First-principles data

wurtzite AlN alloyed with Zn and Ge at 16.7% and 16.7% of the cation sites, respectively (single-domain, fully relaxed Al32Zn8Ge8N48 supercell, one special quasi-random structure) was studied in GGA-PBEsol (remark: not checked against measurements), where its elastic constant C11 equals 346 GPa, its elastic constant C12 equals 128 GPa, its elastic constant C13 equals 100 GPa, its elastic constant C33 equals 355 GPa and its elastic constant C44 equals 95 GPa. Within PBE0-D3(BJ)//ωB97X-D3(BJ), the gas-phase dissociation AsH2(NEtMe) → AsH2 + NEtMe (remark: not checked against measurements) is found to have a bond dissociation energy at 0 K of 2.13 eV.